{"compound": "a-InZnO (In:Zn = 5:1)", "system": "In atom (with a share of the trapped electrons; neighbours O at 2.10, 2.13, 2.17 and 2.28 Å; nearest metal In at 2.83 Å; 4.34 Å from the defect) at interstitial H (charge -1; as a hydroxyl; nearest metals In at 2.4 Å, In at 2.7 Å, In at 2.7 Å, In at 2.7 Å and In at 2.8 Å)", "method": "HSE06 ΔSCF on r²SCAN geometries", "remark": "not checked against measurements; a learned potential made the glass; it may ionize in a larger cell; metals trap two of the electrons, and in HSE06 such forms are almost never as stable as charge +1; without the cell's charged background, about 0.2 eV higher per unit of positive charge", "core-level In 3d binding-energy shift (relative to its element's mean in the defect-free film) [eV]": -0.80}
{"compound": "wurtzite polymorph of AlN with 2.08 vacancies per 100 cation sites charge-balanced by 2.08 vacancies per 100 N sites", "system": "homogeneous ferroelectric switching via the layered hexagonal (h-BN-like) state, Al₄₇N₄₇ supercell, zero external stress", "method": "r2SCAN", "remark": "the same calculation in r2SCAN+rVV10 missed its lab check; real films switch at far lower fields", "intrinsic coercive field from the path's steepest slope (forward) [MV/cm]": 28.8, "intrinsic coercive field from the path's steepest slope (backward) [MV/cm]": 28.8}
{"compound": "amorphous SiO2 with 4.1 OH per nm²", "system": "reaction O-H* + Hf(MeCp)2Me(OMe) → O-Hf(MeCp)2(OMe)* + CH4 (Hf(MeCp)2Me(OMe) = methoxo(methyl)bis(methylcyclopentadienyl)hafnium) at a full inhibitor layer of acetic acid (bound by AcOH + OH* → C2H3O2* + H2O; 3.4 per nm²), less one molecule per cell,, 1.45 nm² cell, gas at 10 Pa", "method": "transition-state theory on rev-vdW-DF2//r²SCAN+rVV10", "remark": "not checked against measurements; one patch of a glass that a learned potential made; the slab has a lower form; with estimated vibrations", "Arrhenius activation energy of the reaction from the adsorbed state (250 °C) [eV]": 0.95, "log10 of the rate constant of the reaction from the adsorbed state in s⁻¹ (250 °C)": 3.8, "log10 of the reverse rate constant in s⁻¹ (250 °C)": -6.3, "log10 of the reaction probability per collision (250 °C)": -6.6}
{"compound": "cleavage of NH₂* into NH* and H* on Rh(111) with 6.0 NH per nm² preadsorbed", "system": "slab area 1.01 × 10⁻¹⁴ cm² per cell", "method": "r²SCAN+rVV10//rev-vdW-DF2", "remark": "the same calculation in rev-vdW-DF2 missed its lab check on clean surfaces' barriers; the slab's lower magnetic state isn't used", "activation barrier from the adsorbed reactant [eV]": 1.36, "reverse activation barrier from the separately adsorbed products [eV]": 1.37, "energy of the transition state less that on the clean surface, both relative to the gas [eV]": 0.89}
{"compound": "wurtzite-type Al₀.₈₃Sc₀.₁₇N with indium substituted on 16.7% of the cation sites", "system": "fully relaxed, single Al₃₂Sc₈In₈N₄₈ SQS, single domain", "method": "HSE06", "remark": "not checked against measurements", "piezoelectric constant e33 [C/m²]": 1.70, "piezoelectric constant e31 [C/m²]": -0.63, "piezoelectric constant e15 [C/m²]": -0.33, "piezoelectric constant e31,f of a clamped film [C/m²]": -1.35}
{"compound": "amorphous InGaZnO4 of low density (5.53 g/cm³)", "system": "O atom (bonded to 1 In, 2 Ga and 1 Zn; 3.83 Å from the defect) at interstitial H (charge +1; as a hydroxyl; nearest metals In at 2.6 Å, In at 2.6 Å, Zn at 2.8 Å, Ga at 3.0 Å and Ga at 3.0 Å)", "method": "HSE06 on r²SCAN geometries", "remark": "such values missed their lab check; a learned potential made the glass", "quadrupole coupling C_Q of ¹⁷O [MHz]": -1.29}
{"compound": "V_O defect in amorphous In-Ga-Zn oxide, In/Ga/Zn = 5/1/6", "system": "sample-averaged", "method": "HISS", "remark": "a learned potential made the glass; not checked against measurements", "long-range migration barrier from the deepest site (charge +2) [eV]": 1.37}
{"compound": "adsorbate-free Ru (0001) facet", "system": "C atom (bonded to H, 2 C and Pt; one of 2 alike) of intact adsorbed Pt(MeCp)Me3, 0.99 nm⁻² coverage", "method": "r²SCAN+rVV10", "remark": "partly dissociated, with a bond stretched by over 18%; at best metastable, as a reacted form is lower", "bond length C-H [Å]": 1.08, "shortest bond length C-C [Å]": 1.43, "longest bond length C-C [Å]": 1.48, "bond length C-Pt [Å]": 2.31, "height above the adsorbate-free surface's top heavy atom [Å]": 3.0}
{"compound": "Si1 Ti1", "space_group": "Pnma", "system": "V_Si center", "method": "r²SCAN + dilute-defect thermodynamics", "remark": "not checked against measurements", "effective formation energy at low temperature (stoichiometric crystal) [eV]": 2.30}
{"compound": "CsCl-structured IrAl(110) dosed with 4.0 O atoms per nm² at random positions and annealed", "system": "averaged over 2 configurations, surface cell area 101 Å²", "method": "r²SCAN + Boltzmann transport", "remark": "this method missed its lab check on pure metals; a wider cell would probably scatter more", "diffuseness 1 - p of electron scattering (share of drift momentum lost, 0 if specular)": 0.493, "added resistivity times thickness per surface of a thick film (averaged over current directions) [μΩ cm nm]": 21.43, "added resistivity times thickness per surface of a thick film (current along [001]) [μΩ cm nm]": 15.64, "added resistivity times thickness per surface of a thick film (current along [1-10]) [μΩ cm nm]": 27.02}
{"compound": "Ir(111), with a quarter layer of O in fcc hollows (2×2)", "system": "F atom (bonded to C) of intact adsorbed CF, coverage 0.98 per nm²", "method": "RPBE ΔSCF on r²SCAN+rVV10 geometries", "remark": "its lab check passed, but had no case like this; at best metastable, as a reacted form is lower; a bond of the surface opens", "core-level F 1s binding energy (from the Fermi level, calibrated to one measured line) [eV]": 686.05}
{"compound": "gas-phase reaction InH2(OEt) → InH2(OH) + C2H4", "method": "ωB97M-V//PBE0-D3(BJ)", "remark": "not checked against measurements", "activation enthalpy at 298 K (one step) [kJ/mol]": 251.2, "Gibbs energy of activation at 298 K and 1 bar (one step) [kJ/mol]": 251, "Gibbs energy of activation at 500 K and 1 bar (one step) [kJ/mol]": 251, "Gibbs energy of activation at 700 K and 1 bar (one step) [kJ/mol]": 251}
{"compound": "SiF₂(CH₃)₂ adsorbate on Mo(110)", "method": "detailed balance with unit sticking on rev-vdW-DF2", "remark": "this method missed its lab check on binding energies", "log10 of the desorption rate constant in s⁻¹ (200 °C)": 11.6, "log10 of the desorption rate constant in s⁻¹ (300 °C)": 12.2, "log10 of the desorption rate constant in s⁻¹ (400 °C)": 12.7}
{"compound": "CoH(PF₃)₃ surface species on a CoSi₂(111) slab with silicon termination", "method": "r²SCAN+rVV10//rev-vdW-DF2", "remark": "the same calculation in rev-vdW-DF2 missed its lab check", "formation energy (against Co(s), HF(g), PH3(g) and H2(g)) [eV]": -7.67}
{"compound": "the reaction TiNBr* → TiBr* + N* on N/Ti-terminated TiN(100)", "method": "rev-vdW-DF2", "remark": "this method missed its lab check; the saddle has no imaginary mode on a rigid slab", "activation barrier from the adsorbed reactant [eV]": 3.09}
{"compound": "monoclinic HfO2", "space_group": "P21/c", "system": "Hg on Hf's site, in its lowest form at each charge", "method": "DD-r²SCAN", "remark": "not checked against measurements", "lowest principal value of the elastic dipole (positive if it expands the crystal) (charge -2, Fermi level at the valence band top) [eV]": 9.7, "middle principal value of the elastic dipole (positive if it expands the crystal) (charge -2, Fermi level at the valence band top) [eV]": 13.4, "highest principal value of the elastic dipole (positive if it expands the crystal) (charge -2, Fermi level at the valence band top) [eV]": 20.6}